Simulation summary

γ′-TiCo3; DFT-PBEsol; net moment 0.59 μB per atom
Ti2PtAl3 in P63/mmc, +3% biaxial strain in the (0001) plane; DFT (LDA) (remark: doubtful); net moment 0.00 μB per atom
Rb2ReCl6 in Fm-3m; DFT (LDA); net moment 0.33 μB per atom
Ru2Ir9Co in P4/mmm, ε_biax = -0.5% in the (100) plane; DFT (r2SCAN) (remark: doubtful); net moment 0.17 μB per atom
NbCo4Al3 in I4/mmm; DFT-PBEsol; net moment 0.26 μB per atom
BaCo2Si in Pmmn; WC; net moment 0.61 μB per atom
V2Nb2S5Se3 in Pm, collinear AFM, moments changing sign from one (001) plane to the next; rev-vdW-DF2; net moment 0.02 μB per atom
Mg2MnWO6 in P21/c, ferromagnetic configuration; DFT-PBEsol; net moment 0.50 μB per atom
W5Mo4Fe in P4/mmm; MS-PBEl; net moment 0.21 μB per atom
HfFeIr2Co2Ga2 in P-4m2; hybrid DFT (HSE06); net moment 0.75 μB per atom
UOsGa5 in P4/mmm, ε_biax = +3% in the (100) plane; HSE12; net moment 0.00 μB per atom
LiMnAs in P4/nmm, using the CrMnAs cell parameters; DFT-PBEsol; net moment 0.92 μB per atom
Ti2MnCdC in I4/mmm, on the lattice of Sc2MnCdC; DFT-PBEsol; net moment 0.00 μB per atom
Ag5CoAl4 in P4/mmm, using the Ir5CoAl4 cell parameters; DFT (r2SCAN) (remark: doubtful: the cell isn't fully relaxed); net moment 0.16 μB per atom
La2Mn2O5 in Pbam; hybrid DFT (HSE06); net moment 0.89 μB per atom
CeAg3Sb2 in P-3m1; WC; net moment 0.16 μB per atom
YTiF6 in Fm-3m, ε_biax = +1% in the (110) plane; r2SCAN-L; net moment 0.12 μB per atom
L21 InMnAu2; DFT (LDA); net moment 0.95 μB per atom
neptunium monophosphide in Fm-3m; OFR2; net moment 1.85 μB per atom
MgBeMn2Te4 in Cm, +3% uniaxial strain along [010]; DFT-PBEsol; net moment 0.00 μB per atom
uranium diarsenide in Pnma, ε_biax = +1.2% in the (100) plane; DFT (r2SCAN); net moment 0.67 μB per atom
Mn3Fe2Pd in P3m1; WC (remark: not the ground state); net moment 2.66 μB per atom
ScNiO3 in Pnma, collinear AFM, moments changing sign from one (110) plane to the next; hybrid DFT (HSE06); net moment 0.00 μB per atom
Ag2NiGeSe4 in I-4, collinear AFM, moments changing sign from one (001) plane to the next; hybrid DFT (HSE06); net moment 0.00 μB per atom
BaFeS2O8 in P-3m1, ε_[0001] = +0.75%, uniaxial; hybrid DFT (HSE06); net moment 0.33 μB per atom
CaMnO2 in Pmmn, at 2 GPa; OFR2; net moment 1.25 μB per atom
nickel selenite in Pnma, ε_biax = -4.5% in the (001) plane; DFT (r2SCAN) (remark: not the ground state); net moment 0.40 μB per atom
IrNi7 in Fm-3m; DFT (LDA); net moment 0.48 μB per atom
SrV2MoO8 in C2/m; DFT (r2SCAN); net moment 0.17 μB per atom
Mo3InO9 in P6mm, under uniaxial strain of +3.6% in the [0001] direction, other dimensions fixed; r2SCAN-L; net moment 0.08 μB per atom
Pt2CoSi in Fmmm; DFT-PBEsol; net moment 0.25 μB per atom
TbPtC2 in Amm2, under uniaxial strain of +2% in the [100] direction, other dimensions fixed; DFT-PBEsol; net moment 1.44 μB per atom